Au3Ti8N6 (space group R-3m) was studied in r2SCAN, where its computed bandgap equals 0.00 eV. phenakite-type LiGaGeO4 was studied in r2SCAN, where its formation energy per atom equals -2.07 eV/atom. Within r2SCAN, BaGe2O5 (space group Cmce) is found to have a formation energy per atom of -2.24 eV/atom. MoAlSi (space group P3212) was studied in r2SCAN, where its magnetic moment equals 0.00 μ_B/atom. Within r2SCAN+rVV10, the CuAl3PN5 (112) surface (space group I-42m) (remark: may be polar) is found to have a surface energy of 2.73 J m⁻². Within r2SCAN, Cs2Pd9Pt6Te30 (space group P-31m) is found to have a formation energy per atom of -0.41 eV/atom. BaHfP2 (space group R-3m) was studied in r2SCAN, where its computed bandgap equals 0.00 eV. Yb6Cu22Zn (space group Immm) was studied in r2SCAN, where its formation energy per atom equals -0.15 eV/atom. Within r2SCAN, CaYO(BO3) (space group Pnma) is found to have a shear modulus of 50 GPa and a Young's modulus of 129 GPa. Within r2SCAN, the Sc3Ag2Zn2 (112) surface (space group I4/mmm) is found to have a work function Φ of 3.63 eV. Within the study of a defect (r2SCAN+rVV10, against HSE06's band edges), As on Se's site in BiW2Se3SBr2Cl (space group P1) is found to have a defect formation energy E_f (EF at midgap, most favorable chemical potentials) of 0.87 eV. Within r2SCAN+rVV10, NiZr19Br19 (space group R-3) is found to have a volume of 25.0 Å³/atom. PbGaSbO4 (space group P42/m) was studied in HSE06, where its computed bandgap equals 2.98 eV. Within r2SCAN, KNaTa2O6 (space group R3m) is found to have a volume of 12.5 Å³/atom. Within r2SCAN+D4, BiZnO2Cl (space group P4mm) is found to have a bulk modulus K of 71 GPa. Within r2SCAN, the (112) face of ZnSiAs2 (zinc silicon arsenide) (space group P-4m2) is found to have a surface energy of 0.70 J m⁻². PtBi2 (space group I4/mmm) was studied in r2SCAN+rVV10, where its formation energy per atom equals -0.08 eV/atom. Within HSE06, Na6BiTaO8 (space group P2) is found to have a computed smallest direct band-gap energy Eg,dir of 3.63 eV, a crystal density of 5.38 g/cm^3 and an energy relative to competing phases of 10 meV/atom. Os2HfSn (space group Fm-3m) was studied in r2SCAN+rVV10 (remark: with spin-orbit coupling), where its energy relative to competing phases equals 62 meV/atom. PbY2F8 (space group C2/m) was studied in r2SCAN+rVV10, where its magnetic moment equals 0.00 μ_B/atom. The (10-12) surface of Al3TaN4 (space group P63mc) was studied in r2SCAN (remark: may be polar), where its surface energy equals 2.34 J m⁻². Within r2SCAN+rVV10, the Li4HgCdSn2S8 (001) surface (space group P1) (remark: about 0.5 eV less on a face of like energy) is found to have an electron affinity χ from a semilocal functional of 4.62 eV. the AlTi6O3 (0001) surface (space group P63/mmc) (alternate slab termination) was studied in PBEsol, where its surface energy equals 2.57 J m⁻². Experiment gives CuF2 (P21/c) a density of 4.85 g/cm³ and a cohesive energy of 3.55 eV per atom (heats of formation). Within r2SCAN+rVV10, CuF2 (space group Pnnm) is found to have a crystal density of 4.80 g/cm^3, an energy relative to competing phases of 28 meV/atom and a crystal binding energy relative to isolated atoms of 3.79 eV/atom.